formula & space group & system & lab value & method & remark & electron affinity [eV] \\
\hline
alpha-cristobalite SiO2 & P41212 & (001) surface, 8.5 Å film & SiO2 (amorphous): electron affinity = 0.9 eV (300 K, approximate) & DFT-LDA & - & 4.5 \\
In$_{2}$TeSe & Cm, no. 8 & 2D slab, 2L & - & DFT-LDA & doubtful & 4.7 \\